[LDA] LuLa, slab cut parallel to the (11-20) plane, roughly 11 angstroms thick: calculated band gap = 0.0 eV
[GGA-PBEsol] tetragonal HfZrO4 (P-4m2, tetragonal), V_Zr[0], 48-atom simulation cell: total magnetization of the cell = 4 μB, largest single-site spin moment (m_max) = 0.510 μB